Calculated properties

Crystal; System; Theory; Remark; Overall reaction energy, separated reactants to separated products [eV]
methylated a-SiO2 slab modeling SiOCH, bearing 2.8 Si-CH3 groups and 1.4 OH groups per nm²; reaction O-H* + PH2(tBu) → O-PH2* + isobutane (PH2(tBu) = (tert-butyl)phosphine), lateral cell area: 1.45 nm²; ωB97M-V//r2SCAN+rVV10; "not checked against measurements; one patch of a glass that a learned potential made; the slab may have a lower form"; -0.39